Calculations on Rh incorporated on the Zn sublattice (Rh_Zn) in ilmenite ZnSnO3 (1 out of 8) with DFT-LDA (remark: doubtful: it includes the strain energy of another functional's geometry) yield a ΔE_sub of 3.04 eV.
With HSE06 hybrid DFT, we obtain for Ge incorporated on the Si sublattice (Ge_Si) in Ca3SiO5 (P6_3mc) (1 out of 4) a theoretical maximum gap around the Fermi energy of 4.173 eV and a theoretical energy of the lowest unoccupied state relative to the highest occupied state of 4.173 eV.
With DFT (PBEsol), we obtain for TaNbO5 (Pmc2_1) an E_f of -2.75 eV/atom.
Calculations on the (100) surface plane of SrIr2Si2 (I4/mmm) (film 8.2 angstroms in thickness) with DFT-LDA yield an electronic density of states near the Fermi level (within about 0.2 eV) of 0.402 states/eV per atom.